crystal	case	theory	remark	length of the shortest bond from chlorine to surface ruthenium [Å]	largest Cl(adsorbate)–Ru(surface) bond distance [Å]	z − z(top heavy atom of the adsorbate-free surface) [Å]
(0001) face of ruthenium with 25% of its hcp hollows filled by oxygen in a 2×2 superstructure	Cl atom (bonded to 3 Ru of the surface; one of 2 alike) of reacted WCl6 (split into Cl4W (on O and Ru) and 2 × Cl (on Ru)), coverage = 0.99/nm2	r²SCAN+rVV10	other products may be lower	2.45	2.55	0.8